Calculations on a C atom (bonded to 3 H and Si; one of 3 alike) of intact adsorbed SiMe3(OMe) on adsorbate-free Si(100) with buckled Si-Si dimers in a p(2×2) arrangement (coverage 0.85 per nm²) with HSE06 ΔSCF on r²SCAN+rVV10 geometries (remark: not checked against measurements; at best metastable, as a reacted form is lower) yield a core-level C 1s binding-energy shift (relative to C bonded to 3 H and Si in gaseous SiMe3(OMe)) of -0.21 eV.
With r2SCAN, we obtain for tetragonal (P42/nmc) Hf0.5Zr0.5O2 with Ca on 6.25% of the cation sites and compensating vacancies on 3.12% of the O sites (clamped to the polar phase's (001) plane at -2% biaxial strain, in its own lowest orientation, one quasi-random Hf15Zr15Ca2O62 cell) (remark: not checked against measurements; the tetragonal cell is distorted, and is tetragonal only on average) a calculated E_gap (counting any defect levels) of 4.38 eV.
Calculations on acac_ad + CH3CH2OH_ad → Hacac_ad + CH3CH2O_ad on the (110) surface of Mo (Hacac: acetylacetone (enol), acac: acetylacetonate) with harmonic transition-state theory on r²SCAN+rVV10//rev-vdW-DF2 (remark: the same calculation in rev-vdW-DF2 missed its lab check on barriers; a lower minimum lies just before the saddle) yield a log10 of the site-normalized forward rate constant in s⁻¹ at unit coverages, 200 °C of 10.9, a log10 of the site-normalized forward rate constant in s⁻¹ at unit coverages, 300 °C of 11.1 and a log10 of the site-normalized forward rate constant in s⁻¹ at unit coverages, 400 °C of 11.2.
With r²SCAN+rVV10, we obtain for an antiparallel bilayer of SnS2 on ZrS2 with its upper layer shifted 5/6 of the cell's long diagonal from AbC CbA stacking (sites lettered from the bottom, anions in capitals, strained to a common lattice, AbC AcB is at 1/3) (remark: not checked against measurements) a stacking energy with respect to AbC AcB of 48.52 meV per unit cell, a d_int (distance between the layers' facing atomic planes) of 3.402 Å and an electrostatic potential offset between vacuum plateaus (top minus bottom) of 55.1 mV.